[r2SCAN] hP16-WB3 [No. 194]: ρ = 9.81 g/cm^3, decomposition energy ΔE_d (compound minus competing phases) = 11 meV per atom, cohesive energy (E_coh) = 6.94 eV atom⁻¹, Fermi-level density of states = 0.06 per eV per atom
[r2SCAN+rVV10] CsGdGeS4 [No. 4]: ρ = 4.25 g/cm^3, decomposition energy ΔE_d (compound minus competing phases) = -32 meV per atom, cohesive energy (E_coh) = 4.56 eV atom⁻¹; vs observed: CsGdGeS4 (orthorhombic): density 4.235 g/cm³ (single crystal, calculated from X-ray cell)
[r2SCAN] B27 YCu: ρ = 5.89 g/cm^3, decomposition energy ΔE_d (compound minus competing phases) = -39 meV per atom, cohesive energy (E_coh) = 4.25 eV atom⁻¹, Fermi-level density of states = 0.62 per eV per atom
[r2SCAN] MgMn2Ge2 [I4/mmm]: ρ = 5.28 g/cm^3, decomposition energy ΔE_d (compound minus competing phases) = 102 meV per atom, cohesive energy (E_coh) = 3.33 eV atom⁻¹, Fermi-level density of states = 0.37 per eV per atom